First-principles data

| Formula | Symmetry | Case | measured | Functional | Remark | Result |
|---|---|---|---|---|---|---|
| V3S4Se2 | P-3m1 | +0.5% axial strain in the [11-20] direction | - | PBE+D2 | doubtful | electronic DOS in a window of about ±0.2 eV centered on the Fermi energy 0.759 states/eV per atom |
| SiC2 | P-3m1 | under biaxial strain of -1% in the (0001) plane | - | DFT-r2SCAN | - | cell volume per atom 9.0 Å³/atom |
| WSnS2Se2 | P-6m2 | - | - | SCAN | doubtful: it includes the strain energy of another functional's geometry | heat of formation -0.22 eV atom⁻¹ |
| Fe2PtPd intermetallic | Pmmm | in the unit cell of Fe2PtNi | - | DFT-PBEsol | - | electronic DOS in a window of about ±0.2 eV centered on the Fermi energy 0.597 states/eV per atom; average v_F 4.738 10⁵ m/s; degree of spin polarisation around E_F -30.63 %; max. atomic spin moment m_s 2.773 Bohr magnetons |
| potassium sodium oxide KNaO | F-43m | - | - | MACE-MPA-0 (machine-learned potential) | - | heat of formation -1.14 eV atom⁻¹ |
| wurtzite ZnO | - | - | hole mass 0.59 m_e (wurtzite) | DFT-PBE | - | harmonic average of the effective mass of holes over crystal directions 0.443 m0 |
| SnSiO4 | P-42_1m | - | - | CHGNet 0.3.0 (machine-learned potential) | - | cell volume per atom 10.1 Å³/atom |
| GeHfO4 | Cmmm | - | - | SevenNet-0 (machine-learned potential) | - | heat of formation -2.56 eV atom⁻¹ |
| K3NbO8 | I-42m | +2% biaxial strain in the (110) plane, other dimensions held | - | PET-OMAD-S (machine-learned potential) | - | E(ε) − E(0) 2.246 meV per atom; average in-plane stress (tensile positive) 1.151 GPa |
| Cu6SnGe | Pmm2 | - | - | PET-OMAD-S (machine-learned potential) | - | heat of formation -0.02 eV atom⁻¹ |
| VZr2S3Se3 | P3m1 | - | - | vdW-DF-cx | doubtful: it includes the strain energy of another functional's geometry | heat of formation -1.37 eV atom⁻¹ |
| ZnGa2SiO6 | I4/m | - | - | DFT (LDA) | - | heat of formation -1.87 eV atom⁻¹ |
| YAuS2O8 | Amm2 | - | - | MACE-MPA-0 (machine-learned potential) | without LO-TO splitting | highest optical phonon frequency at Γ 1120 cm⁻¹ |
| hafnium zirconium oxide HfZr3O8 | Amm2 | - | - | rev-vdW-DF2+U | - | calculated bandgap energy 4.11 eV |
| vanadium telluride VTe2 | - | atomically thin sheet | - | DFT (LDA) | - | max. atomic spin moment m_s 0.004 Bohr magnetons |
| GeSiO4 | P2 | - | - | DFT-HSE06 | - | calculated E_g^dir 6.134 eV |